tetragonal BaHf2O6Pb in P4/mmm, -1.6% (001) biaxial strain by r2SCAN meta-GGA -> effective mass of electrons 0.65 m₀